Computed values

DFT-PBEsol predicts that lead metasilicate (Pm-3m, no. 221) (+2.25% [001]/[110] shear strain) has a mean nearest-neighbour (NN) spacing of 2.005 Å, a smallest first-neighbour distance of oxygen of 1.856 Å and a longest O–X distance (X = first-shell neighbor) of 1.856 Å.
EAM (force field) gives ordered W0.5Mo0.5 (Cmme, no. 67) (biaxially strained by +2% in the (010) plane, cell otherwise fixed) a lowest q = 0 optical phonon frequency ν_opt (minus sign if imaginary) of 93.70 cm⁻¹.